Simulation summary

[r²SCAN] rhombohedral perovskite barium cerate: number of 2p electrons per oxygen atom in filled states = 4.9, oxygen 2p band centre (filled states only, valence band top at zero) = -1.38 eV
[r²SCAN] La5Si3O (#140): number of 5d electrons per lanthanum atom in filled states = 2.0, centroid of the occupied La 5d PDOS (EF = 0) = -2.15 eV, number of 4f electrons per lanthanum atom in filled states = 0.2, centroid of the occupied La 4f PDOS (EF = 0) = -1.98 eV, number of 3p electrons per silicon atom in filled states = 2.9, centroid of the occupied Si 3p PDOS (EF = 0) = -1.87 eV
[r²SCAN] europium ruthenium oxide Eu3RuO7 (#63): number of 5d electrons per europium atom in filled states = 1.1, europium 5d band centre (filled states only, valence band top at zero) = -3.08 eV, number of 4f electrons per europium atom in filled states = 6.2, europium 4f band centre (filled states only, valence band top at zero) = -0.99 eV, number of 4d electrons per ruthenium atom in filled states = 5.5, ruthenium 4d band centre (filled states only, valence band top at zero) = -4.13 eV
[r²SCAN] Zr2Pd2Ag intermetallic (#127): number of 4d electrons per zirconium atom in filled states = 3.0, centroid of the occupied Zr 4d PDOS (EF = 0) = -2.41 eV, number of 4d electrons per palladium atom in filled states = 9.2, centroid of the occupied Pd 4d PDOS (EF = 0) = -4.01 eV, number of 4d electrons per silver atom in filled states = 9.8, centroid of the occupied Ag 4d PDOS (EF = 0) = -4.79 eV
[r²SCAN] Na3LiAg4F8 (C2/m): number of 4d electrons per silver atom in filled states = 9.9, silver 4d band centre (filled states only, valence band top at zero) = -1.18 eV, number of 2p electrons per fluorine atom in filled states = 5.8, fluorine 2p band centre (filled states only, valence band top at zero) = -3.20 eV
[r2SCAN+rVV10] cesium barium lead antimonide Cs2BaPbSb2 (#26): number of 6p electrons per lead atom in filled states = 2.5, number of 5s electrons per antimony atom in filled states = 1.7, antimony 5s band centre (filled states only, valence band top at zero) = -8.17 eV, number of 5p electrons per antimony atom in filled states = 4.3, antimony 5p band centre (filled states only, valence band top at zero) = -1.32 eV
[r²SCAN] americium titanium oxide Am2Ti2O7 (#36): number of 2p electrons per oxygen atom in filled states = 4.8, oxygen 2p band centre (filled states only, valence band top at zero) = -4.25 eV
[r²SCAN] TiCrIrAl intermetallic (#216): number of 3p electrons per aluminum atom in filled states = 2.5, centroid of the occupied Al 3p PDOS (EF = 0) = -3.91 eV
[r2SCAN+rVV10] barium magnesium gold antimonide Ba2MgAu4Sb3 (#115): number of 5p electrons per barium atom in filled states = 6.0, centroid of the occupied Ba 5p PDOS (EF = 0) = -13.82 eV, number of 5d electrons per gold atom in filled states = 9.7, centroid of the occupied Au 5d PDOS (EF = 0) = -5.01 eV, number of 5s electrons per antimony atom in filled states = 1.8, centroid of the occupied Sb 5s PDOS (EF = 0) = -9.82 eV
[r²SCAN] Hf5Ga3 intermetallic (#193): number of 5d electrons per hafnium atom in filled states = 3.0, centroid of the occupied Hf 5d PDOS (EF = 0) = -1.68 eV, number of 4s electrons per gallium atom in filled states = 1.1, centroid of the occupied Ga 4s PDOS (EF = 0) = -6.61 eV, number of 4p electrons per gallium atom in filled states = 2.5, centroid of the occupied Ga 4p PDOS (EF = 0) = -2.19 eV
[r²SCAN] silver zinc antimonide AgZnSb (#39): number of 5p electrons per antimony atom in filled states = 4.3, centroid of the occupied Sb 5p PDOS (EF = 0) = -3.22 eV
[r²SCAN] Sc2Cu6Al (P-3m1): number of 3d electrons per scandium atom in filled states = 1.9, centroid of the occupied Sc 3d PDOS (EF = 0) = -2.11 eV, number of 3d electrons per copper atom in filled states = 9.7, centroid of the occupied Cu 3d PDOS (EF = 0) = -3.32 eV, number of 3p electrons per aluminum atom in filled states = 3.0, centroid of the occupied Al 3p PDOS (EF = 0) = -3.05 eV
[r²SCAN] Sc5Ga (Cm): number of 3d electrons per scandium atom in filled states = 1.9, centroid of the occupied Sc 3d PDOS (EF = 0) = -1.02 eV, number of 4s electrons per gallium atom in filled states = 1.3, centroid of the occupied Ga 4s PDOS (EF = 0) = -6.23 eV, number of 4p electrons per gallium atom in filled states = 2.7, centroid of the occupied Ga 4p PDOS (EF = 0) = -1.98 eV
[r²SCAN] holmium copper germanide Ho2CuGe6 (#38): number of 4p electrons per germanium atom in filled states = 2.7, centroid of the occupied Ge 4p PDOS (EF = 0) = -3.62 eV
[r²SCAN] LiBePO4 (R3): number of 3p electrons per phosphorus atom in filled states = 1.1, phosphorus 3p band centre (filled states only, valence band top at zero) = -5.19 eV, number of 2p electrons per oxygen atom in filled states = 5.1, oxygen 2p band centre (filled states only, valence band top at zero) = -2.72 eV
[r2SCAN+rVV10] bismuth (#139): number of 6s electrons per bismuth atom in filled states = 1.9, centroid of the occupied Bi 6s PDOS (EF = 0) = -10.64 eV, number of 6p electrons per bismuth atom in filled states = 3.1, centroid of the occupied Bi 6p PDOS (EF = 0) = -2.41 eV
[r²SCAN] Ti5Ru4Rh intermetallic (#123): number of 3d electrons per titanium atom in filled states = 2.7, centroid of the occupied Ti 3d PDOS (EF = 0) = -2.94 eV, number of 4d electrons per ruthenium atom in filled states = 7.4, centroid of the occupied Ru 4d PDOS (EF = 0) = -3.23 eV, number of 4d electrons per rhodium atom in filled states = 8.3, centroid of the occupied Rh 4d PDOS (EF = 0) = -3.72 eV
[r²SCAN] Sr6PtAu3 intermetallic (#14): number of 5d electrons per platinum atom in filled states = 9.6, centroid of the occupied Pt 5d PDOS (EF = 0) = -2.96 eV, number of 5d electrons per gold atom in filled states = 9.9, centroid of the occupied Au 5d PDOS (EF = 0) = -4.58 eV
[r²SCAN] MgTi2Fe8Ga intermetallic (#160): number of 4p electrons per gallium atom in filled states = 2.7, centroid of the occupied Ga 4p PDOS (EF = 0) = -3.62 eV
[r²SCAN] Ba8RhPtAu2 intermetallic (#10): number of 5p electrons per barium atom in filled states = 6.0, centroid of the occupied Ba 5p PDOS (EF = 0) = -14.32 eV, number of 4d electrons per rhodium atom in filled states = 9.1, centroid of the occupied Rh 4d PDOS (EF = 0) = -1.78 eV, number of 5d electrons per platinum atom in filled states = 9.5, centroid of the occupied Pt 5d PDOS (EF = 0) = -2.98 eV
[r²SCAN] chromium tetraphosphide (#15): number of 3d electrons per chromium atom in filled states = 5.3, chromium 3d band centre (filled states only, valence band top at zero) = -2.45 eV, number of 3p electrons per phosphorus atom in filled states = 3.4, phosphorus 3p band centre (filled states only, valence band top at zero) = -5.18 eV
[r2SCAN+U+rVV10] cesium calcium titanium bromide CsCaTiBr6 (#5): number of 5p electrons per cesium atom in filled states = 6.0, cesium 5p band centre (filled states only, valence band top at zero) = -7.57 eV, number of 3d electrons per titanium atom in filled states = 2.4, titanium 3d band centre (filled states only, valence band top at zero) = -2.10 eV, number of 4p electrons per bromine atom in filled states = 5.6, bromine 4p band centre (filled states only, valence band top at zero) = -2.28 eV
[r²SCAN] Mg2Ni5GeB2 (P4/mbm): number of 3d electrons per nickel atom in filled states = 8.9, centroid of the occupied Ni 3d PDOS (EF = 0) = -2.52 eV, number of 4s electrons per germanium atom in filled states = 1.5, centroid of the occupied Ge 4s PDOS (EF = 0) = -9.72 eV, number of 4p electrons per germanium atom in filled states = 3.3, centroid of the occupied Ge 4p PDOS (EF = 0) = -4.42 eV
[r²SCAN] La2Co2Sn (C2/c): number of 5d electrons per lanthanum atom in filled states = 2.3, centroid of the occupied La 5d PDOS (EF = 0) = -1.93 eV, number of 4f electrons per lanthanum atom in filled states = 0.2, centroid of the occupied La 4f PDOS (EF = 0) = -1.30 eV, number of 3d electrons per cobalt atom in filled states = 7.8, centroid of the occupied Co 3d PDOS (EF = 0) = -2.02 eV